Computed values

| formula | space group | system | theory | remark | result | measured |
|---|---|---|---|---|---|---|
| Hg2SnPbAs4 | I-42m | - | AM05 | - | volume per atom 29.3 A^3/atom | - |
| Ga5FeSc | P4/mmm | - | GGA-PBEsol | without LO-TO splitting | highest optical phonon frequency at Γ 297 cm-1 | - |
| AuMnHf2 | P4/mmm | - | GGA-PBEsol | - | density of states within about 0.2 eV of the Fermi energy 0.737 states/eV per atom; avg. Fermi velocity vF 3.950 10⁵ m/s; Voigt–Reuss–Hill shear modulus 48.10 GPa; Hill Young's modulus EH 131.6 GPa; elastic stiffness constant C11 262.4 GPa; elastic stiffness constant C12 89.37 GPa | - |
| SrLiAs | P-6m2 | - | r²SCAN | - | theoretical density 3.884 g/cm³; nearest-neighbor distance averaged over all atoms 2.803 Å; a-axis lattice constant 4.393 Å; lattice constant c 4.335 Å; As-site bond length averaged over the 3 nearest neighbours 2.536 Å | - |
| Mg2ZnAs2 | P3m1 | - | HSE12s | - | computed bandgap energy 1.12 eV | - |
| zinc-blende CdSe | F-43m | (110) biaxial strain, ε = -2% | bond-order (force field) | without LO-TO splitting | highest optical phonon frequency at Γ 234 cm-1 | unstrained CdSe (zincblende, F-43m): zone-centre TO phonon 169 cm⁻¹ (300 K) |
| NiCoY2Se6 | R-3 | - | DFT-LDA | - | formation energy -1.00 eV atom⁻¹ | - |
| Pd3Si | C2/m | - | PET-MAD-S 1.6 (machine-learned potential) | - | bulk modulus B 149 GPa | - |